We ran r2SCAN+rVV10 on the reaction N2H4 → NHNH2* + H* (dissociative adsorption) on GaAs(110) surface without adsorbates (1.35 nm² slab cell) (remark: this method missed its lab check on barriers) and found that its activation barrier (from the adsorbed state) is 1.84 eV, its transition-state energy (relative to the separated reactants) is 0.39 eV and its reverse barrier is 0.94 eV.

When the etch step (*C)3CH + HF(g) → (*C)3CF + H2(g) (HF replacing H) on diamond(111) bearing one H atom on each of its top C atoms (periodic slab with a lateral area of 0.88 nm²) is calculated with HSE06-D3(BJ)//r2SCAN+rVV10 with a ωB97M-V cluster correction (remark: r2SCAN+rVV10 missed its lab check on barriers), the activation barrier (from the adsorbed state) is 3.84 eV, the transition-state energy (relative to the separated reactants) is 3.75 eV, the reverse barrier (from the adsorbed products) is 3.07 eV and the overall barrier (largest rise from any state to a later one, desorption included) is 3.84 eV.

When the etch step (*Ge)2(*SiF)GeF → (*Ge)2GeF2 + *Si (F moving from its neighbour; once the site has reacted with 1 F2) on bare Si0.5Ge0.5(100), with buckled dimers (p(2×2)) (1.22 nm² cell) is calculated with r2SCAN+rVV10 (remark: this method missed its lab check on barriers; one random arrangement of the alloy), the activation barrier is 2.45 eV and the reverse barrier is 0.06 eV.

When the reaction Si4H10(g) → Si2H5* + Si2H5* (dissociative adsorption; the two halves go to the two atoms of one dimer) at whichever two nearby dimer atoms give the lowest path (bare Si and bare Si) on clean silicon (001) surface with a 2×1 reconstruction (2.36 nm² slab cell) is calculated with RPBE//r2SCAN+rVV10 (remark: r2SCAN+rVV10 missed its lab check on barriers), the activation barrier (from the adsorbed state) is 0.46 eV, the transition-state energy (relative to the separated reactants) is 0.63 eV, the reverse barrier is 2.12 eV and the overall barrier (largest rise from any state to a later one) is 0.63 eV.